DFT results

Within r2SCAN+rVV10, YCl3 (yttrium chloride) (R-3c) is found to have a formation energy of -2.7 eV/atom. Measurements on YCl3 (C2/m) find a formation enthalpy of -984 kJ/mol (298 K).